Simulation summary

Formula, Symmetry, System, Functional, Remark, Mean density of states in a window of roughly ±0.4 eV centred on EF [states/eV per atom]
hexagonal Si3 Ti2, "P6₃/mmc, hexagonal", "neutral titanium vacancy, supercell of 40 atoms", DFT (r2SCAN), -, 0.491
fluorite-type PtSn₂, "Fm3̄m, cubic", "substitutional niobium impurity at the tin site, 1 of 16 replaced", r2SCAN+rVV10+SOC, -, 0.352
rhombohedral Co1 O3 Pd1, "R3̄, rhombohedral", "neutral palladium vacancy, supercell of 40 atoms", SCAN+rVV10, -, 0.520
Sc2Pd5Al, Pbam, "neutral Pd vacancy (next to 2 Al, 6 Pd and 4 Sc), 32-atom cell", hybrid DFT (HSE06), -, 0.377
hexagonal Mg7 Sb1, "P6̄m2, hexagonal", "neutral magnesium vacancy (site 3 of 3), supercell of 48 atoms", DFT-PBEsol, doubtful, 0.437
Ti3InS6, R-3, -, rMS-RPBEl, -, 0.377
cubic Cu₃PSe₄ (copper selenophosphate), "P4̄3m, cubic", "substitutional arsenic impurity at the selenium site, 1 of 16 replaced", DFT-PBEsol, -, 0.411
tetragonal C4 Hf1 Ta3, "I4/mmm, tetragonal", -, MGGAC, -, 0.271